Calculated properties

Task: estimate the LAK on r²SCAN geometries result for an O atom (bonded to 2 In and 2 Zn at 1.96 to 2.30 Å) in a-InGaZnO4 (low density, 5.53 g/cc) (pristine, quenched model 7) (remark: such values missed their lab check; a learned potential made the glass).
Answer: ¹⁷O quadrupole coupling constant (C_Q) -2.01 MHz